{"compound": "Fr2NaInBi2", "space_group": "Ibam", "method": "r2SCAN+rVV10", "formation enthalpy [eV per atom]": -0.5}
{"compound": "YPt2Cu", "space_group": "P4/mmm", "method": "r2SCAN", "formation enthalpy [eV per atom]": -0.8}
{"compound": "Pt9CuAl2", "space_group": "P4/mmm, #123", "method": "r2SCAN", "formation enthalpy [eV per atom]": -0.5}
{"compound": "Hf2TiNi3PdAs4", "space_group": "Pm, #6", "method": "r2SCAN", "formation enthalpy [eV per atom]": -0.8}
{"compound": "ScAg4", "space_group": "I4/mmm", "method": "r2SCAN", "formation enthalpy [eV per atom]": -0.1}
{"compound": "ordered Rb0.5K1.5CuP", "space_group": "Pm, #6", "method": "r2SCAN+rVV10", "formation enthalpy [eV per atom]": -0.4}
{"compound": "LaRh6Bi4", "space_group": "P-6m2", "method": "r2SCAN", "formation enthalpy [eV per atom]": -0.3}
{"compound": "AuSbF6", "space_group": "Fm-3m, #225", "method": "r2SCAN", "formation enthalpy [eV per atom]": -1.9}